With HISS, we obtain for a normal Si-Si bond with an extra F atom near the interface of SiO$_{2}$ on the (001) face of Si$_{0.75}$Ge$_{0.25}$ strained to Si (1.5 Å from interface 1 on the Si$_{0.75}$Ge$_{0.25}$ side) (remark: one site in one model; the passivant doesn't stay bonded at the defect; the defect moves or rebonds away from this site; its depth differs with its charge; the same calculation in HSE06 missed its lab check) an energy of the +1/0 transition level relative to the valence-band edge of Si$_{0.75}$Ge$_{0.25}$ of 0.15 eV and an energy of the 0/-1 transition level relative to the valence-band edge of Si$_{0.75}$Ge$_{0.25}$ of 0.99 eV.
Calculations on interstitial H near the interface of pseudomorphic Si on Si0.75Ge0.25(001) (4.1 Å into Si from interface 1, 2 Si bonds at q = +1, 1 Si bonds at q = -1) with TASK (remark: one site in one model; the same calculation in HSE06 missed its lab check) yield an energy of the +1/-1 transition level relative to the valence-band edge of Si$_{0.75}$Ge$_{0.25}$ of 0.47 eV.
Calculations on a Si vacancy near the interface of HfO2/SiO2 on Si0.75Ge0.25(001) strained to Si (1.6 Å into the Si0.75Ge0.25 from interface 4, the lower (001) face of Si0.75Ge0.25 against SiO2, at a site bonded to 4 Si) with hybrid DFT (HSE06) (remark: one site in one model; one charge is only metastable; the defect moves or rebonds away from this site; includes a wider rearrangement of the stack; this method missed its lab check) yield an energy of the +2/+1 transition level relative to the valence-band edge of Si$_{0.75}$Ge$_{0.25}$ of -0.22 eV, an E$_{CBM}$(Si$_{0.75}$Ge$_{0.25}$) − ε(+2/+1) of 1.13 eV, a defect level (+2/+1) above E$_{V}$ of a-HfO$_{2}$ of 3.28 eV, an E$_{CBM}$(a-HfO$_{2}$) − ε(+2/+1) of 2.27 eV, a defect level (+2/+1) above E$_{V}$ of a-SiO$_{2}$ of 3.85 eV and an E$_{CBM}$(a-SiO$_{2}$) − ε(+2/+1) of 3.62 eV.